Computed values

Compound	System	Functional	Remark	Area-normalized energy change [meV Å⁻²]	Variation of the out-of-plane electrostatic potential step Δφ (upper vacuum minus lower vacuum) [V]	Change in the average electrostatic potential at the GaSe atoms relative to that at the polar-layer atoms [V]
GaSe monolayer supported on a polar α-In2Se3-like Al2Se3 monolayer	1×1 on 1×1 cells, the polar layer strained to fit, as the polar layer's dipole switches from away from GaSe to toward it	r²SCAN+rVV10	not checked against measurements	0.51	3.831	1.894